First-principles data

ordered In$_{0.25}$Ga$_{0.75}$P$_{0.25}$As$_{0.75}$ (space group Pm), -1.5% uniaxial strain parallel to [010] / MACE-MPA-0+D3(BJ) (machine-learned potential) / energy relative to the unstrained cell: 1.425 meV/atom / uniaxial stress, positive in tension: -1.298 GPa
ordered Ta$_{0.5}$Nb$_{0.5}$N (space group P$\bar{6}$), -1% (0001) biaxial strain / DFT (PBE) / energy relative to the unstrained cell: 4.672 meV/atom / mean in-plane stress, positive in tension: -6.523 GPa
Rb2GeS3 (space group C2/m), +0.5% biaxial strain in the (100) plane / DFT (PBE) / energy relative to the unstrained cell: -0.063 meV/atom / mean in-plane stress, positive in tension: 0.148 GPa
SnBiSbTe$_4$, isolated sheet, ε$_{yy}$ = +3%, other strain components zero, y in-plane and ⊥ shortest lattice vector / DFT (PBE) / energy relative to the unstrained cell: 4.800 meV/atom / uniaxial stress, positive in tension: 2.128 N/m
omega-phase titanium, -0.5% uniaxial strain parallel to [11$\bar{2}$0] / spline MEAM (force field) / energy relative to the unstrained cell: 0.156 meV/atom / uniaxial stress, positive in tension: -0.577 GPa
GaBNP (space group P$\bar{6}$m2), +0.5% (0001) biaxial strain / PET-OMat-S+D3(BJ) (machine-learned potential) / energy relative to the unstrained cell: 1.355 meV/atom / mean in-plane stress, positive in tension: 2.716 GPa
ZrTi$_2$N$_2$O (space group I4mm), +1% (100) biaxial strain / MACE-MPA-0 (machine-learned potential) / energy relative to the unstrained cell: 2.307 meV/atom / mean in-plane stress, positive in tension: 3.408 GPa
CuCo$_4$AlSe$_8$ (space group F$\bar{4}$3m), uniaxially strained by -1.5% along [111], zero transverse strain / MACE-MPA-0 (machine-learned potential) / energy relative to the unstrained cell: 1.965 meV/atom / uniaxial stress, positive in tension: -2.286 GPa